Calculations on a (100) slab of Cu₂InAlTe₄ in I4̄2m (9.1 Å slab) with optPBE-vdW yield an ionization potential (IP) of 4.76 eV.
Calculations on the (100) surface of BaCaZnBi2 in Cmc21 (7.1 Å film) with DFT (PBEsol) yield an ionization potential (IP) of 3.55 eV.
With SOGGA, we obtain for a (001) slab of LaBrI₂ in P2₁/m (15.0 Å slab) an ionization potential (IP) of 6.43 eV.
Calculations on a (001) slab of TiSnS₄ in P2₁/c (9.1 Å slab) with HISS yield an ionization potential (IP) of 6.13 eV.
Calculations on a (112̄0) slab of Hg₂Zn₂SeTe₃ in P3m1 (6.6 Å slab) with EV93 yield an ionization potential (IP) of 5.07 eV.
With r2SCAN meta-GGA, we obtain for a (100) slab of In₃Ga₂P₅ in C2 (9.0 Å slab) an ionization potential (IP) of 4.73 eV.
With PBEsol+D3(BJ)+SOC, we obtain for a two-dimensional (2D) nanosheet of AsSeCl in P3m1 (1 monolayer) (remark: doubtful) an ionization potential (IP) of 5.61 eV.
With DFT (PBEsol), we obtain for a (112̄0) slab of wurtsalt ZnZrN₂ (8.2 Å slab) an ionization potential (IP) of 4.43 eV.